{"compound": "amorphous InGaZnO4 of low density (5.24 g/cm³)", "system": "Zn atom (bonded to 4 O; 3.06 Å from the defect) at interstitial H (charge -1; as H on metal; nearest metals Zn at 1.6 Å, Zn at 2.6 Å, Ga at 2.7 Å, Zn at 3.1 Å and In at 3.1 Å)", "method": "DFT-r2SCAN", "remark": "such values missed their lab check; a learned potential made the glass; usually not the lowest form at this charge", "⁶⁷Zn quadrupolar coupling constant C_Q [MHz]": -24.4, "electric-field-gradient (EFG) asymmetry η": 0.19}
{"compound": "amorphous In-Ga-Zn-O (In:Ga:Zn = 3:1:1)", "system": "Zn atom (bonded to 4 O; 3.60 Å from the defect) at an O vacancy holding one H (charge +1; as H on metal; the missing O was bonded to 3 In and 1 Ga; nearest metals Ga at 1.7 Å, In at 2.3 Å, In at 2.6 Å, In at 2.7 Å and In at 3.3 Å)", "method": "HSE06 on r2SCAN geometries", "remark": "such values missed their lab check; a learned potential made the glass", "⁶⁷Zn quadrupolar coupling constant C_Q [MHz]": 32.4}
{"compound": "amorphous In-Ga-Zn-O (In:Ga:Zn = 4:2:3)", "system": "Zn atom (neighbours O at 1.92, 1.98, 2.13 and 2.29 Å; H at 1.69 Å; nearest metal Ga at 2.99 Å; 1.69 Å from the defect) at interstitial H (charge -1; as H on metal; nearest metals Zn at 1.7 Å, In at 2.0 Å, Ga at 2.5 Å, Zn at 3.0 Å and In at 3.1 Å)", "method": "DFT-r2SCAN", "remark": "such values missed their lab check; a learned potential made the glass; usually not the lowest form at this charge; includes a lasting rearrangement of the glass", "⁶⁷Zn quadrupolar coupling constant C_Q [MHz]": 17.5, "electric-field-gradient (EFG) asymmetry η": 0.48}
{"compound": "amorphous In-Ga-Zn-O (In:Ga:Zn = 2:1:1)", "system": "Zn atom (bonded to 4 O; 3.53 Å from the defect) at an O vacancy holding one H (charge +1; as H on metal; the missing O was bonded to 1 In, 1 Ga and 2 Zn; nearest metals In at 1.9 Å, Zn at 2.0 Å, Zn at 2.1 Å, Ga at 2.2 Å and Ga at 3.6 Å)", "method": "LAK on r2SCAN geometries", "remark": "such values missed their lab check; a learned potential made the glass", "⁶⁷Zn quadrupolar coupling constant C_Q [MHz]": 24.6}
{"compound": "amorphous Ga-Zn mixed oxide with a molar Ga-to-Zn ratio of 2:1", "system": "Zn atom (bonded to 4 O; 3.08 Å from the defect) at an O vacancy holding one H (charge -1; as H on metal; the missing O was bonded to 2 Ga and 1 Zn; nearest metals Ga at 1.4 Å, Zn at 1.5 Å, Ga at 2.1 Å, Zn at 3.1 Å and Ga at 3.3 Å)", "method": "HSE06 on r2SCAN geometries", "remark": "such values missed their lab check; a learned potential made the glass; metals trap two of the electrons, and in HSE06 such forms are almost never as stable as charge +1", "⁶⁷Zn quadrupolar coupling constant C_Q [MHz]": -31.6}
{"compound": "amorphous In-Ga-Zn-O (In:Ga:Zn = 5:1:3)", "system": "Zn atom (bonded to 4 O; 3.11 Å from the defect) at interstitial H (charge -1; as H on metal; nearest metals Zn at 1.7 Å, In at 2.0 Å, In at 3.0 Å, Zn at 3.1 Å and In at 3.5 Å)", "method": "DFT-r2SCAN", "remark": "such values missed their lab check; a learned potential made the glass; usually not the lowest form at this charge; the sign means little, as η is near 1", "⁶⁷Zn quadrupolar coupling constant C_Q [MHz]": -17.0, "electric-field-gradient (EFG) asymmetry η": 0.91}
{"compound": "amorphous In-Ga-Zn-O (In:Ga:Zn = 1:3:2)", "system": "Zn atom (bonded to 5 O at 1.88 to 2.13 Å), sample 4, generated by quenching, no defect introduced", "method": "DFT-r2SCAN", "remark": "such values missed their lab check; a learned potential made the glass", "⁶⁷Zn quadrupolar coupling constant C_Q [MHz]": -16.5, "electric-field-gradient (EFG) asymmetry η": 0.55}
{"compound": "amorphous In-Ga-Zn-O (In:Ga:Zn = 1:1:4)", "system": "Zn atom (bonded to 4 O at 1.90 to 2.05 Å), sample 4, generated by quenching, no defect introduced", "method": "r2SCAN with semicore states", "remark": "such values missed their lab check; a learned potential made the glass", "⁶⁷Zn quadrupolar coupling constant C_Q [MHz]": 19.4}
{"compound": "amorphous Ga-Zn oxide (Ga:Zn = 1:2)", "system": "Zn atom (bonded to 4 O; 3.45 Å from the defect) at an O vacancy holding one H (charge +1; as H on metal; the missing O was bonded to 2 Ga and 1 Zn; nearest metals Ga at 1.8 Å, Zn at 1.9 Å, Zn at 2.5 Å, Ga at 3.2 Å and Zn at 3.6 Å)", "method": "DFT-r2SCAN", "remark": "such values missed their lab check; a learned potential made the glass; includes a lasting rearrangement of the glass", "⁶⁷Zn quadrupolar coupling constant C_Q [MHz]": -17.6, "electric-field-gradient (EFG) asymmetry η": 0.51}
{"compound": "amorphous In-Ga-Zn-O (In:Ga:Zn = 1:1:2)", "system": "Zn atom (bonded to 5 O at 1.93 to 2.49 Å), sample 5, generated by quenching, no defect introduced", "method": "r2SCAN with semicore states", "remark": "such values missed their lab check; a learned potential made the glass", "⁶⁷Zn quadrupolar coupling constant C_Q [MHz]": 20.1}
{"compound": "amorphous In-Ga-Zn oxide (In:Ga:Zn = 5:1:6)", "system": "Zn atom (bonded to 5 O; 3.86 Å from the defect) at an O vacancy (charge +2; the missing O was bonded to 2 In and 2 Zn; nearest metals In at 2.2 Å, Zn at 2.2 Å, Zn at 2.2 Å, In at 2.3 Å and Zn at 3.6 Å)", "method": "HSE06 on r2SCAN geometries", "remark": "such values missed their lab check; a learned potential made the glass; includes a lasting rearrangement of the glass", "⁶⁷Zn quadrupolar coupling constant C_Q [MHz]": -21.8}
{"compound": "amorphous In-Zn mixed oxide with a molar In-to-Zn ratio of 1:1", "system": "Zn atom (bonded to 4 O; 2.53 Å from the defect) at interstitial H (charge -1; as a hydroxyl; nearest metals Zn at 2.5 Å, Zn at 2.6 Å, Zn at 2.7 Å, In at 2.8 Å and Zn at 3.0 Å)", "method": "LAK on r2SCAN geometries", "remark": "such values missed their lab check; a learned potential made the glass; it may ionize in a larger cell; metals trap two of the electrons, and in HSE06 such forms are almost never as stable as charge +1; includes a lasting rearrangement of the glass", "⁶⁷Zn quadrupolar coupling constant C_Q [MHz]": 17.2}
{"compound": "amorphous In-Ga-Zn-O (In:Ga:Zn = 2:1:2)", "system": "Zn atom (bonded to 4 O at 1.95 to 2.09 Å), sample 3, generated by quenching, no defect introduced", "method": "LAK on r2SCAN geometries", "remark": "such values missed their lab check; a learned potential made the glass; the sign means little, as η is near 1", "⁶⁷Zn quadrupolar coupling constant C_Q [MHz]": 18.7}
{"compound": "amorphous In-Ga-Zn oxide (In:Ga:Zn = 1:3:6)", "system": "Zn atom (bonded to 4 O; 3.07 Å from the defect) at an O vacancy holding one H (charge -1; as H on metal; the missing O was bonded to 2 In, 1 Ga and 1 Zn; nearest metals In at 2.0 Å, Zn at 2.0 Å, Ga at 2.5 Å, In at 2.6 Å and Zn at 3.1 Å)", "method": "LAK on r2SCAN geometries", "remark": "such values missed their lab check; a learned potential made the glass; the structure isn't a minimum in HSE06; metals trap two of the electrons, and in HSE06 such forms are almost never as stable as charge +1; includes a lasting rearrangement of the glass", "⁶⁷Zn quadrupolar coupling constant C_Q [MHz]": -16.7}
{"compound": "amorphous In-Zn mixed oxide with a molar In-to-Zn ratio of 1:2", "system": "Zn atom (bonded to 4 O; 3.84 Å from the defect) at an O vacancy holding one H (charge +1; as H on metal; the missing O was bonded to 1 In and 2 Zn; nearest metals Zn at 1.9 Å, In at 2.0 Å, Zn at 2.0 Å, In at 3.2 Å and Zn at 3.3 Å)", "method": "HSE06 on r2SCAN geometries", "remark": "such values missed their lab check; a learned potential made the glass", "⁶⁷Zn quadrupolar coupling constant C_Q [MHz]": 20.9}
{"compound": "amorphous In-Zn mixed oxide with a molar In-to-Zn ratio of 1:3", "system": "Zn atom (bonded to 4 O; 3.49 Å from the defect) at an O vacancy holding one H (charge +1; as H on metal; the missing O was bonded to 1 In and 3 Zn; nearest metals Zn at 1.9 Å, In at 2.1 Å, Zn at 2.3 Å, Zn at 2.8 Å and Zn at 3.2 Å)", "method": "LAK on r2SCAN geometries", "remark": "such values missed their lab check; a learned potential made the glass", "⁶⁷Zn quadrupolar coupling constant C_Q [MHz]": 29.4}
{"compound": "amorphous In-Ga-Zn oxide (In:Ga:Zn = 3:1:2)", "system": "Zn atom (bonded to 5 O at 1.92 to 2.21 Å), defect-free, quenched sample 1", "method": "r2SCAN with semicore states", "remark": "such values missed their lab check; a learned potential made the glass", "⁶⁷Zn quadrupolar coupling constant C_Q [MHz]": 27.4}
{"compound": "amorphous In-Ga-Zn oxide (In:Ga:Zn = 1:2:1)", "system": "Zn atom (bonded to 4 O at 1.89 to 2.09 Å), defect-free, quenched sample 3", "method": "r2SCAN with semicore states", "remark": "such values missed their lab check; a learned potential made the glass", "⁶⁷Zn quadrupolar coupling constant C_Q [MHz]": -20.5}
{"compound": "amorphous Ga-Zn mixed oxide with a molar Ga-to-Zn ratio of 1:1", "system": "Zn atom (bonded to 4 O; 2.67 Å from the defect) at interstitial H (charge -1; as a hydroxyl; nearest metals Ga at 2.4 Å, Zn at 2.4 Å, Zn at 2.7 Å, Zn at 3.1 Å and Zn at 3.2 Å)", "method": "HSE06 on r2SCAN geometries", "remark": "such values missed their lab check; a learned potential made the glass; metals trap two of the electrons, and in HSE06 such forms are almost never as stable as charge +1; includes a lasting rearrangement of the glass", "⁶⁷Zn quadrupolar coupling constant C_Q [MHz]": -24.4}
{"compound": "amorphous Ga-Zn mixed oxide with a molar Ga-to-Zn ratio of 1:5", "system": "Zn atom (with a share of the trapped electrons; neighbours O at 1.95, 1.98 and 2.37 Å; nearest metal Zn at 2.41 Å; 2.38 Å from the defect) at interstitial H (charge -1; as a hydroxyl; nearest metals Zn at 2.4 Å, Zn at 2.4 Å, Zn at 2.6 Å, Zn at 2.6 Å and Zn at 2.7 Å)", "method": "LAK on r2SCAN geometries", "remark": "such values missed their lab check; a learned potential made the glass; metals trap two of the electrons, and in HSE06 such forms are almost never as stable as charge +1; includes a lasting rearrangement of the glass", "⁶⁷Zn quadrupolar coupling constant C_Q [MHz]": 35.0, "electric-field-gradient (EFG) asymmetry η": 0.63}
{"compound": "amorphous In-Zn mixed oxide with a molar In-to-Zn ratio of 2:1", "system": "Zn atom (bonded to 4 O at 1.95 to 2.05 Å) (the higher in coupling of 2 such), sample 1, generated by quenching, no defect introduced", "method": "LAK on r2SCAN geometries", "remark": "such values missed their lab check; a learned potential made the glass", "⁶⁷Zn quadrupolar coupling constant C_Q [MHz]": 20.0}